How well do first-principles methods describe O3-NaNiO2 (R-3m)?

Lattice constant a: calculated: DFT (r2SCAN) 2.945 Å; DFT (PBEsol) 2.953 Å | expt.: 2.96 Å (rhombohedral high-temperature form, CsCl2I type, high-temperature form, stable above about 220 C, X-ray diffraction)
Lattice constant c: calculated: DFT (PBEsol) 15.47 Å; DFT (r2SCAN) 15.52 Å | expt.: 15.77 Å (rhombohedral high-temperature form, CsCl2I type, high-temperature form, stable above about 220 C, X-ray diffraction)